First-principles data

r2SCAN predicts that Si on Ga's site next to interstitial O in InGaZnO4 [P2/m] (Ga and Zn ordered in rows, charge -1, C1 symmetry, local vibrational mode: the 3rd highest of 4) (remark: its lab check passed, but had no case like this) has a ²⁸Si→³⁰Si isotope shift of the harmonic frequency for the defect's Si atom of -4.5 cm^-1, a ν_harm(¹⁸O) − ν_harm(¹⁶O) for isotopic substitution of the defect O of -4.4 cm^-1 and a Δω_harm (¹⁶O → ¹⁸O at an O site 1.70 Å from the defect Si) of -18.5 cm^-1. r2SCAN gives the Be_Ga-Hᵢ associate in beta-gallium oxide (charge +1, at a 4-fold site of Ga, C1 symmetry, local vibrational mode: the highest of 3, mainly a stretch of O-H) (remark: a nearby empty level may soften the modes too much) a H→D isotope shift of the defect's harmonic vibrational frequency of -995.8 cm^-1, a H/D wavenumber ratio in the harmonic approximation on deuteration of the defect of 1.375 and a Δω_harm (¹⁶O → ¹⁸O at an O site 0.97 Å from the defect H) of -11.4 cm^-1. r2SCAN predicts that the C_O-Hᵢ associate in alpha-alumina (charge +3, C1 symmetry, local vibrational mode: the 4th highest of 4) (remark: its lab check passed, but had no case like this) has a harmonic isotope shift ν(¹³C) − ν(¹²C) for substitution of the defect C atom of -21.6 cm^-1 and a Δω_harm (¹⁶O → ¹⁸O at an O site 1.47 Å from the defect C) of -10.9 cm^-1. r2SCAN gives the Zr_Hf-Hᵢ associate in baddeleyite-type hafnium oxide (charge +1, C1 symmetry, local vibrational mode: the highest of 2, mainly a stretch of O-H) a H→D isotope shift of the defect's harmonic vibrational frequency of -952.1 cm^-1, a H/D wavenumber ratio in the harmonic approximation on deuteration of the defect of 1.375 and a Δω_harm (¹⁶O → ¹⁸O at an O site 0.98 Å from the defect H) of -10.9 cm^-1. r2SCAN predicts that the Sb_Si-Hᵢ associate in diamond cubic silicon (charge 0, C3v symmetry, local vibrational mode: the 2nd highest of 2, a bend or wag of H across its bond to Si, 2-fold degenerate) has a H→D isotope shift of the defect's harmonic vibrational frequency of -227.8 cm^-1 and a H/D wavenumber ratio in the harmonic approximation on deuteration of the defect of 1.395. r2SCAN gives Ti on Si's site next to interstitial O in 4H-SiC [P63mc] (4H polytype, charge 0, Cs symmetry, local vibrational mode: the highest of 2, an asymmetric C-O-Si stretch) (remark: the structure may be metastable in r2SCAN) a ν_harm(¹⁸O) − ν_harm(¹⁶O) for isotopic substitution of the defect O of -38.0 cm^-1 and a ¹²C→¹³C isotope shift of the harmonic frequency for one C atom 1.40 Å from the defect's O of -17.4 cm^-1. r2SCAN predicts that a vacancy of Zn next to interstitial H in wurtzite ZnO [P63mc] (charge -1, Cs symmetry, local vibrational mode: the 3rd highest of 5 found about its light atoms, a bend or wag of H across its bond to O) (remark: further local modes may be missing) has a H→D isotope shift of the defect's harmonic vibrational frequency of -219.5 cm^-1, a H/D wavenumber ratio in the harmonic approximation on deuteration of the defect of 1.335 and a Δω_harm (¹⁶O → ¹⁸O at an O site 0.98 Å from the defect H) of -3.4 cm^-1. r2SCAN predicts that the Hᵢ-Oᵢ associate in beta-silicon nitride [P6₃/m] (charge +1, C1 symmetry, local vibrational mode: the highest of 2, mainly a stretch of O-H) has a H→D isotope shift of the defect's harmonic vibrational frequency of -944.8 cm^-1, a H/D wavenumber ratio in the harmonic approximation on deuteration of the defect of 1.373 and a ν_harm(¹⁸O) − ν_harm(¹⁶O) for isotopic substitution of the defect O of -11.4 cm^-1. r2SCAN gives the N_O-N_O associate in monoclinic zirconia [P2₁/c] (charge +4, at a 3-fold site of O, C1 symmetry, local vibrational mode: the only one, mainly a stretch of N-N) (remark: its lab check passed, but had no case like this) a harmonic isotopic shift on replacing both ¹⁴N atoms of the defect with ¹⁵N of -76.5 cm^-1. r2SCAN predicts that the N_O-Hᵢ associate in anatase titanium dioxide [I4₁/amd] (charge 0, Cs symmetry, local vibrational mode: the 2nd highest of 2, a bend or wag of H across its bond to N) (remark: may lie within the host's longitudinal optical band) has an isotopic shift in harmonic frequency on replacing the defect's ¹⁴N with ¹⁵N of -2.5 cm^-1. r2SCAN predicts that the Hᵢ-Hᵢ associate in wurtzite gallium nitride (charge 0, C3v symmetry, local vibrational mode: the highest of 3, mainly a stretch of H-H) has an isotope shift of the harmonic frequency on replacing both H atoms of the defect with D of -1296.3 cm^-1 and a H/D wavenumber ratio in the harmonic approximation on deuteration of both of the defect's hydrogen atoms of 1.414. r2SCAN predicts that Al on In's site next to interstitial H in bixbyite In2O3 [Ia-3] (charge +1, C1 symmetry, local vibrational mode: the 2nd highest of 4, a bend or wag of H across its bond to O) has a H→D isotope shift of the defect's harmonic vibrational frequency of -269.0 cm^-1 and a H/D wavenumber ratio in the harmonic approximation on deuteration of the defect of 1.374. r2SCAN predicts that a Cᵢ center in quartz (silica) [P3₂21] (charge 0, C1 symmetry, local vibrational mode: the 2nd highest of 2, an asymmetric Si-C-Si stretch, in a phonon gap) (remark: its lab check passed, but had no case like this) has a harmonic isotope shift ν(¹³C) − ν(¹²C) for substitution of the defect C atom of -28.4 cm^-1. r2SCAN predicts that interstitial H in MgO [Fm-3m] (charge +1, C3v symmetry, local vibrational mode: the 2nd highest of 2, a bend or wag of H across its bond to O, 2-fold degenerate) has a H→D isotope shift of the defect's harmonic vibrational frequency of -290.8 cm^-1 and a H/D wavenumber ratio in the harmonic approximation on deuteration of the defect of 1.352. r2SCAN gives a Hᵢ center in cubic aluminum arsenide (charge -1, C2v symmetry, local vibrational mode: the highest of 4) (remark: the cell may be too small) a H→D isotope shift of the defect's harmonic vibrational frequency of -327.6 cm^-1 and a H/D wavenumber ratio in the harmonic approximation on deuteration of the defect of 1.409. r2SCAN gives the Sn_Ge-Hᵢ associate in zinc-blende Si₀.₅Ge₀.₅ (an ordered alloy, charge -1, C3v symmetry, local vibrational mode: the 2nd highest of 4, a bend or wag of H across its bond to Si, 2-fold degenerate) (remark: the cell may be too small) a H→D isotope shift of the defect's harmonic vibrational frequency of -224.9 cm^-1 and a H/D wavenumber ratio in the harmonic approximation on deuteration of the defect of 1.396. r2SCAN gives the C_N-Hᵢ associate in wurtzite aluminum nitride (charge 0, Cs symmetry, local vibrational mode: the only one, mainly a stretch of C-H) a H→D isotope shift of the defect's harmonic vibrational frequency of -811.5 cm^-1, a H/D wavenumber ratio in the harmonic approximation on deuteration of the defect of 1.360 and a harmonic isotope shift ν(¹³C) − ν(¹²C) for substitution of the defect C atom of -9.1 cm^-1. r2SCAN gives the F_S-Hᵢ associate in 2H-molybdenum disulfide (2H polytype, at the measured lattice, charge 0, Cs symmetry, local vibrational mode: the highest of 3, mainly a stretch of Mo-H) a H→D isotope shift of the defect's harmonic vibrational frequency of -607.6 cm^-1 and a H/D wavenumber ratio in the harmonic approximation on deuteration of the defect of 1.407. r2SCAN predicts that the C_O-Ta_Hf associate in ordered Hf₀.₅Zr₀.₅O₂ [Pc] (polar orthorhombic phase, Hf and Zr in alternate (001) planes, charge -1, at a 4-fold site of O, C1 symmetry, local vibrational mode: the only one, mainly a stretch of Ta-C) (remark: its lab check passed, but had no case like this) has a harmonic isotope shift ν(¹³C) − ν(¹²C) for substitution of the defect C atom of -30.6 cm^-1. r2SCAN gives an Oᵢ center in germanium-I (at the measured lattice, charge 0, C1 but nearly C2 symmetry, local vibrational mode: the 2nd highest of 2) a ν_harm(¹⁸O) − ν_harm(¹⁶O) for isotopic substitution of the defect O of -12.9 cm^-1. r2SCAN predicts that the V_O-Hᵢ associate in zircon-type hafnium silicate (charge -1, C1 symmetry, local vibrational mode: the 2nd highest of 2) (remark: may lie within the host's longitudinal optical band) has a Δω_harm (¹⁶O → ¹⁸O at an O site 2.17 Å from the defect H) of -6.3 cm^-1. r2SCAN predicts that interstitial H in C [Fd-3m] (charge -1, D3d symmetry, local vibrational mode: the highest of 2) (remark: rough, as the stretch pulls hard on its neighbours) has a H→D isotope shift of the defect's harmonic vibrational frequency of -673.3 cm^-1 and a H/D wavenumber ratio in the harmonic approximation on deuteration of the defect of 1.385. r2SCAN predicts that an Al_La center in A-type lanthanum oxide (charge 0, C3 but nearly C3v symmetry, local vibrational mode: the 2nd highest of 3, mostly of atoms other than the defect's Al) (remark: its lab check passed, but had no case like this) has a Δω_harm (¹⁶O → ¹⁸O at an O site 1.81 Å from the defect Al) of -12.7 cm^-1. r2SCAN predicts that P on Si's site next to interstitial H in Si2N2O [Cmc21] (charge 0, C1 symmetry, local vibrational mode: the highest of 4, mainly a stretch of P-H) has a H→D isotope shift of the defect's harmonic vibrational frequency of -660.5 cm^-1 and a H/D wavenumber ratio in the harmonic approximation on deuteration of the defect of 1.394.